1. reaction SiH3N(CH3)2* → SiH2N(CH3)2* + H* on Si-terminated MnP-type RhSi(011) (axes b < a < c) precovered with 3.8 PF3 per nm², 1.58 nm² cell: RPBE//rev-vdW-DF2 (remark: the layer rearranges into a higher form than its reference, and a lower one may exist) transition-state energy referenced to the vapor-phase reactant 1.02 eV, coverage-induced shift of the transition-state energy from its clean-surface value, both relative to the gas phase 1.57 eV
2. elementary step Si3H8* → SiH3SiHSiH3* + H* on tetragonal WSi2(112) (Si termination) with CO pre-adsorbed at 9.6 per nm², 1.24 nm² cell: r2SCAN+rVV10//rev-vdW-DF2 (remark: the same calculation in rev-vdW-DF2 missed its lab check on clean surfaces' barriers; the layer has a lower arrangement that the search missed; the surface itself rearranges; counts from the reactant's rearranged layer; the top may be too high, as its layer is in a higher form than the reactant's; the search may have missed a lower arrangement of the layer; may include a further rebuilding of the surface; the layer is metastable; the top lies below the separated reactants or products) transition-state energy referenced to the vapor-phase reactant 1.07 eV, coverage-induced shift of the transition-state energy from its clean-surface value, both relative to the gas phase 1.28 eV
3. dissociation of adsorbed (CH3)3CNH2 into adsorbed CH3C(CH2)(CH3)NH2 and H on (CH3)3CN-precovered Mo(110) (2.9 (CH3)3CN per nm²), 1.75 nm² cell: RPBE//rev-vdW-DF2 transition-state energy referenced to the vapor-phase reactant 2.62 eV
4. dissociation SiH4* → SiH3* + H* on the mixed Ni/Si-terminated NiSi(111) surface precovered with 1.9 dmap per nm², 1.54 nm² cell, dmap: 1-dimethylamino-2-propoxide: rev-vdW-DF2 (remark: this method missed its lab check on clean surfaces' barriers; the layer has a lower arrangement that the search missed) transition-state energy referenced to the vapor-phase reactant -0.01 eV
5. the reaction CH3OH* → CH2OH* + H* on Rh(111) precovered with 11.9 O per nm², 1.01 nm² cell: RPBE//rev-vdW-DF2 (remark: the barrier may be too high, as the path starts above the reactants' lowest state; any barrier to entering the layer is left out) transition-state energy referenced to the vapor-phase reactant 1.11 eV
6. surface step Ni(CH2CHCH2)2* → Ni(CH2CHCH2)(CH2CHCH)* + H* on the Ni termination of δ-Ni2Si(100) (cell axes b < a < c) covered beforehand with 2.9 N(CH3)2 per nm², 1.05 nm² cell: rev-vdW-DF2 (remark: this method missed its lab check on clean surfaces' barriers; the layer rearranges into a higher form than its reference, and a lower one may exist) transition-state energy referenced to the vapor-phase reactant -0.71 eV
7. the reaction RuF5* → RuF4* + F* on Ru(0001) precovered with 4.9 C2H5 per nm², 1.02 nm² cell: r2SCAN+rVV10//rev-vdW-DF2 (remark: the same calculation in rev-vdW-DF2 missed its lab check on clean surfaces' barriers; the layer has a lower arrangement that the search missed; the search may have missed a lower arrangement of the layer; any barrier to entering the layer is left out; further bonds break past the saddle) transition-state energy referenced to the vapor-phase reactant -4.46 eV
8. the reaction AlI3* → AlI2* + I* on Al-terminated θ-CuAl2(001) precovered with 2.2 acac per nm², 1.83 nm² cell, acac: acetylacetonate: optB88-vdW//rev-vdW-DF2 (remark: the same calculation in rev-vdW-DF2 missed its lab check on clean surfaces' barriers; the layer has a lower arrangement that the search missed; the surface itself rearranges; the layer rearranges into a higher form than its reference, and a lower one may exist) transition-state energy referenced to the vapor-phase reactant -1.34 eV
9. dissociation of adsorbed CH3OH into adsorbed CH2OH and H on CH2CHCH2-precovered Ir(211) (1.8 CH2CHCH2 per nm²), 1.09 nm² cell: RPBE//rev-vdW-DF2 (remark: any barrier to entering the layer is left out) transition-state energy referenced to the vapor-phase reactant 0.62 eV
10. the reaction SiHCl3* → SiCl3* + H* on Si-terminated C54-TiSi2(111) precovered with 4.4 CH3CH(CH3)O per nm², 1.36 nm² cell: RPBE//rev-vdW-DF2 (remark: the layer has a lower arrangement that the search missed; the barrier may be too high, as the path starts above the reactants' lowest state; the surface itself rearranges; counts from the reactant's rearranged layer; the top may be too high, as its layer is in a higher form than the reactant's; the search may have missed a lower arrangement of the layer; the barrier may be too low, as DFT didn't follow the whole path) transition-state energy referenced to the vapor-phase reactant 2.43 eV